Simulation summary

Compound	Case	Method	Remark	Isotropic part of the ²⁹Si hyperfine tensor [MHz]	²⁹Si anisotropic hyperfine parameter b (with A∥ = a + 2b) [MHz]
Si (silicon)	Hf_i, charge +2, spin 1, about C3v symmetry, nucleus: Si with 4 Si at 2.35 to 2.36 Å, 5.96 Å from the atom with the most spin, mean of 3 alike	PBEsol on HSE06 geometries	the ground state is unsure; the isotropic part lacks core polarization	-7.67	-0.35